{"formula": "Si: silicon with 2 Al and 1 P added, and 4 Si removed, in charge state −2, structure 75e9a7", "xc": "PBEsol", "E_rel (start = 0) [eV]": 0.16}